Within DFT (PBEsol), Ag7Cu in Cmmm is found to have a volume of 16.0 Å^3/atom. The (100) surface of Cr2CoC in Pnma (7.7 Å film) was studied in DFT (LDA), where its near-Fermi-level density of states (DOS, window half-width ≈ 0.2 eV) equals 1.259 states/eV per atom, its spin polarization around the Fermi energy equals -5.29 % and its maximum spin magnetic moment on a single atom equals 0.789 μB.